First-principles data

Formula & Symmetry & Functional & Remark & avg. m_h* at the HSE06 level [m_e] \\
\hline
InGaN₂ & I4̄2d & HSE06 with spin-orbit coupling where it matters, averaged at 300 K, over all directions & - & 0.94 \\
Ba₂PrInSe₅ & Cmc2₁ & HSE06 with spin-orbit coupling where it matters, averaged at 300 K & without spin-orbit coupling & 0.88 \\